Cd3HgS2Te2 (R3m, no. 160) / DFT (r2SCAN) / volume: 30.2 Å³ per atom
Na2GeBr2Cl2 (Cmmm, no. 65), +1% uniaxial strain along [010] / PBE0 / theoretical band gap: 4.38 eV
RbZnI3 (Cmc21, no. 36) / hybrid DFT (HSE06) / energy of formation: -1.19 eV per atom
CaY2AlO (P4/mmm, no. 123) / DFT (LDA) / volume: 20.1 Å³ per atom
NaCd2GaS4 (I-42m) / PET-MAD-S 1.6 (machine-learned potential) / bulk modulus: 49 GPa
Co8Sn (I4/mmm, no. 139) / DFT (LDA) / density of states within about 0.2 eV of the Fermi level: 1.089 states/eV per atom / spin polarisation near the Fermi level: -55.63 % / largest spin moment on one atom: 1.410 μB
Hf3Se2 (I4/mmm, no. 139) / vdW-DF2 / elastic constant C33: 37.74 GPa / elastic constant C44: 13.05 GPa / Poisson's ratio (Hill average): 0.240
NbWSiP (Imm2) / DFT (PBEsol) / volume: 15.2 Å³ per atom
Ba2CaO3 (C2/c, no. 15) / r2SCAN+D4 (remark: without LO-TO splitting) / top optical phonon: 574 cm⁻¹
iron monoboride (P-6m2, no. 187) / DFT (r2SCAN) / lowest optical phonon at the zone centre (negative if imaginary): 568.8 cm⁻¹
Ti2Te (P63/mmc, no. 194) / MACE-MPA-0 (machine-learned potential) / volume: 20.5 Å³ per atom
In2GaAlP4 (P3m1, no. 156) / DFT (PBEsol) / lowest optical phonon at the zone centre (negative if imaginary): 44.56 cm⁻¹
Mg2CoSn (P63/mmc) / MACE-MPA-0 (machine-learned potential) / energy of formation: -0.12 eV per atom
VPt3 (Pm-3m, no. 221), +2% uniaxial strain along [111] / hybrid DFT (HSE06) / lowest optical phonon at the zone centre (negative if imaginary): 114.9 cm⁻¹
PtPd2Cd (P4/mmm) / DFT (r2SCAN) / volume: 15.9 Å³ per atom
Sc4RuAg3 (P4/mmm) / PET-OMat-S (machine-learned potential) / lowest optical phonon at the zone centre (negative if imaginary): 57.79 cm⁻¹
Li3SbSe4 (I-42m, no. 121) / hybrid DFT (HSE06) / theoretical band gap: 2.44 eV
ZrWMoN2 (Cc, no. 9) / LAK / density of states within about 0.2 eV of the Fermi level: 0.350 states/eV per atom
Cr2Ni (Fmmm, no. 69) / DFT (r2SCAN) / energy of formation: 0.24 eV per atom
RaBaSe2 (R-3m, no. 166) / HISS / theoretical smallest direct gap: 3.371 eV
HfIr2Ga (I4/mmm, no. 139), -2.4% biaxial strain in the (001) plane, other dimensions held / DFT (r2SCAN) / lowest optical phonon at the zone centre (negative if imaginary): 134.0 cm⁻¹
SrCa5O6 (C2/m, no. 12) / DFT (r2SCAN) / lowest optical phonon at the zone centre (negative if imaginary): 153.5 cm⁻¹ / mean electronic relative permittivity: 3.527 / long-wavelength refractive index (mean over directions): 1.878
NbRu5 (P-62m, no. 189) / optB88-vdW / volume: 14.6 Å³ per atom
rock-salt GaN (Fm-3m), +2% uniaxial strain along [001], other dimensions held / PET-MAD-S 1.6 (machine-learned potential) / energy relative to the unstrained cell: 3.934 meV/atom / uniaxial stress, positive in tension: 6.483 GPa